Within mBEEF, zinc-blende BeS in F-43m (-2% biaxial strain in the (110) plane) is found to have an average volume per atom of 13.9 A^3/atom. Sr5CaAg4Hg2 in #12 was studied in HSE06, where its computed bandgap energy equals 0.00 eV. InGa4P3As2 in #160 was studied in r²SCAN, where its lowest zone-center optical phonon frequency (negative if imaginary) equals 45.15 cm^-1. Within r²SCAN, AuNiSb2 in #164 is found to have a ρ(300 K) of 13.0 μΩ-cm.